Compound & Space group & Functional & Volume per atom [A^3/atom] \\
\hline
CuIn2VSe4 & C2 & r²SCAN+rVV10 & 25.1 \\
In8Ga24BiP31 & R3m & HSEsol & 21.4 \\
PRu & P2_13, cubic & r2SCAN & 14.5 \\
NiO3Zn & R-3, rhombohedral & r²SCAN+rVV10 & 9.3 \\